| compound | space group | theory | result |
|---|---|---|---|
| Ce<sub>2</sub>AmBi<sub>3</sub> | P-3m1 | r²SCAN+rVV10 | average Bader volume of Ce 24.1 Å3; average Bader volume of Am 24.9 Å3; average Bader volume of Bi 44.8 Å3 |
| C12H14N4O5 | P-1 | r²SCAN+rVV10 | average QTAIM charge of C 0.54 e; average QTAIM charge of H 0.36 e; average QTAIM charge of O -1.25 e; average QTAIM charge of N -1.30 e |
| Sr<sub>2</sub>NpZrO<sub>6</sub> | C2/m | DFT-HSE06 | calculated min. direct gap 3.76 eV |
| Ag<sub>4</sub>Au<sub>4</sub>Al | I4/mmm | DFT-r2SCAN | modulus of rigidity 22.2 GPa; elastic modulus 63.0 GPa; ν 0.42; mass per unit volume 13.5 g/cc; bulk modulus B 127 GPa; universal anisotropy factor A<sub>U</sub> 7.8 |